Simulation summary

With HSE, we obtain for MnCrNbO6 (manganese chromium niobium oxide) (space group P4_2nm) a computed bandgap of 2.47 eV. With r2SCAN+rVV10, we obtain for Heusler Fe2TiGe (temperature: 300) a r2SCAN BTE lattice thermal conductivity along c at room temperature of 46.36 W/(m·K) and a κL enhancement of the isotopically pure crystal over natural abundance at room temperature in r2SCAN with van der Waals interactions of 28.1 %. Calculations on ZnBeFe2Si2O8 (space group R3) with r2SCAN+U yield an average volume per atom of 11.7 Å3/atom. With r2SCAN with the gap of G0W0@r2SCAN, with independent particles, we obtain for Al1 As4 Cu1 Si2 (space group I-4) (gap: G0W0, wavelength: 365, period: 100, width: 30, height: 150) a film refractive index at 365 nm of 3.77 and an extinction coefficient κ of the film at a wavelength of 365 nm of 1.85. Calculations on Tc3N (technetium nitride) (space group P6_3/mmc) with r²SCAN yield an average volume per atom of 11.9 Å3/atom. Calculations on MnAl2Sb2Te (space group P3m1) with r2SCAN+rVV10 yield an average volume per atom of 29.8 Å3/atom. Calculations on MoO3 (molybdenum oxide) (space group P6_3/m) with r²SCAN yield a compression modulus of 41 GPa. With Boltzmann equation in the hybrid HSE06, we obtain for LaAgRu4O12 (lanthanum silver ruthenium oxide) (space group C2/m) (temperature: 300) (remark: without scattering by spins) a HSE06-BTE ⟨κl⟩ at room temperature of 3.41 W/(m·K), a lowest directional lattice thermal conductivity at room temperature from the Boltzmann transport equation with HSE06 of 1.65 W/(m·K) and an anisotropy factor κ_lat(max)/κ_lat(min) at room temperature from the BTE with the HSE06 hybrid functional of 2.71. With r²SCAN, we obtain for TaCoCuAl intermetallic (space group F-43m) a largest local moment of 0.84 Bohr magnetons, a magnetisation μ0M of 0.00 T, a Fermi-level spin polarization magnitude of 0.00 % and an energy change from FM to the most stable non-FM ordering of -28 meV per magnetic atom. Calculations on Mg2Cu3Ga intermetallic (space group R-3m) with r²SCAN yield a magnetization M of 0.00 μB per atom. With r2SCAN+rVV10, we obtain for MoSi2-type Hf2Cu (space group I4/mmm) a magnetization M of 0.00 μB per atom. With HSE, we obtain for InGa5N6 (space group Pmn21) a computed Eg^dir of 2.62 eV, a ρ of 6.33 g/cm³ and an energy above the lowest-energy combination of other phases of 29 meV per atom.